r2SCAN predicts that a (31-1) slab of TiNbC2 (C2/m, #12) has a surface energy σ of 1.6 J m-2. r2SCAN+rVV10 gives the (001) surface of BaIn2P2 (P21/m) a surface energy σ of 0.6 J m-2. r2SCAN gives a (11-20) slab of Sc6CoTe2 (P-62m, #189) a surface energy σ of 0.9 J m-2. r2SCAN gives a (110) slab of Ag16ZnB15Se32 (I-4, #82) a surface energy σ of 0.2 J m-2. PBEsol gives the (100) surface of Rh2As (Pnma) a surface energy σ of 1.6 J m-2. r2SCAN gives a (10-11) slab of Ca2Pd3Ge (R-3m, #166) a surface energy σ of 1.1 J m-2. r2SCAN gives a (20-21) slab of Sc4GeN3 (P63/mmc, #194) a surface energy σ of 1.8 J m-2. r2SCAN+rVV10 gives a (60-1) slab of Mg4Al (C2/m, #12) a surface energy σ of 0.8 J m-2. r2SCAN+rVV10 gives a (010) slab of Ca5In2Sb6 (Pbam, #55) (remark: may be polar) a surface energy σ of 0.8 J m-2. r2SCAN gives a (30-1) slab of BiSc3S6 (P21/m, #11) a surface energy σ of 0.5 J m-2. r2SCAN+rVV10 predicts that the (01-18) surface of rhombohedral LaAlO3 (R-3c) has a surface energy σ of 1.9 J m-2. r2SCAN predicts that a (331) slab of Bi2Ru2O7 (Fd-3m, #227) (remark: perhaps lowered by a distortion) has a surface energy σ of 1.0 J m-2.